Simulation summary

Nb₄VMn₅ (P4/mmm), (101) surface plane, 8.8 Å thick film
functional: AM05
remark: doubtful: it includes the strain energy of another functional's geometry
surface energy σ: 3.61 J m⁻²

D022 NbAl3 (I4/mmm), Ni substituting for Al (site 1 of 2), 1 in 27
functional: HISS
density of states N(E) averaged over approximately EF ± 0.4 eV: 0.261 states/eV per atom